Simulation summary

MoSb11As12Te36 (Pm, no. 6) / r2SCAN+rVV10 / formation energy: -0.05 eV/atom
mercury(II) metavanadate (HgV2O6) (Pbca, no. 61) / r2SCAN+rVV10 / formation energy: -2.10 eV/atom
Ca3Sn2Sb2Te2 (P-3m1, no. 164) / r2SCAN+rVV10 / formation energy: -1.11 eV/atom
CsPd2P4 (I4/mmm, no. 139) / DFT-r2SCAN / formation energy: -0.43 eV/atom
Zr4BN (Cmmm, no. 65) / DFT-r2SCAN / formation energy: -0.85 eV/atom
Ta2MoO6 (P-31m, no. 162) / r2SCAN+U+rVV10 / formation energy: -2.71 eV/atom
BaMg4Si2 (P4_2/mnm, no. 136) / DFT-r2SCAN / formation energy: -0.25 eV/atom
Hg2(SO4)F2 (C2/c, no. 15) / HSE06+D3 / formation energy: -1.25 eV/atom
Cs2Ni3PdTe4 (C222, no. 21) / DFT-r2SCAN / formation energy: -0.49 eV/atom
Lu4Ge3 (I-43d, no. 220) / DFT-r2SCAN / formation energy: -0.92 eV/atom
AgScTe2 (I-42d, no. 122) / r2SCAN+rVV10 / formation energy: -0.74 eV/atom
Cs2AgVS4 (Fddd, no. 70) / DFT-r2SCAN / formation energy: -1.15 eV/atom
Nb3Co3CuInSn2 (Imm2) / DFT-r2SCAN / formation energy: -0.14 eV/atom
aluminum phosphate (AlPO4) (I4_1/a, no. 88) / DFT-r2SCAN / formation energy: -2.67 eV/atom; vs observed: AlPO4 (phase not stated): formation enthalpy = -1733.8 kJ/mol (single crystal, 298 K)
CsNiPd3Te2 (Amm2) / DFT-r2SCAN / formation energy: -0.42 eV/atom
K6MgTa2(PO4)6 (P-3, no. 147) / r2SCAN+rVV10 / formation energy: -2.68 eV/atom
BaCa(O2)2 (C2/m, no. 12) / DFT-r2SCAN / formation energy: -2.05 eV/atom
LiY7GeSi7 (Pmmn, no. 59), treated as non-magnetic / DFT-r2SCAN / formation energy: -0.82 eV/atom
Zr3C2Cl2 (R-3m, no. 166) / DFT-r2SCAN / formation energy: -1.54 eV/atom
Hf3Sn2N2 (R-3m, no. 166) / DFT-r2SCAN / formation energy: -1.10 eV/atom
RbNbO3 (P2/c) / DFT-r2SCAN / formation energy: -2.73 eV/atom
Li2CdZn2SnS6 (P-4) / DFT-r2SCAN / formation energy: -0.97 eV/atom
Sr7Pt7ScGaF48 (P1, no. 1) / DFT-r2SCAN / formation energy: -2.69 eV/atom
CdAu2O4 (Fddd, no. 70) / DFT-r2SCAN / formation energy: -0.42 eV/atom